According to PBEsol ΔSCF on r2SCAN+rVV10 geometries, a C atom (in C5H5; bonded to H and 2 C; one of 4 alike) of reacted MgCp2 (split into C5H5Mg (on O) and C5H5 (on Si)) on dehydrated amorphous SiO₂ with strained, exposed Si sites and 1.4 free OH/nm² (θ = 0.69 nm⁻²) (remark: its lab check passed, but had no case like this; one small patch, and a learned potential made the glass; the surface is metastable, as it has a lower form; other products may be lower) has a core-level C 1s binding energy (from the vacuum level of the adsorbate-free surface, calibrated to one measured line) of 290.12 eV.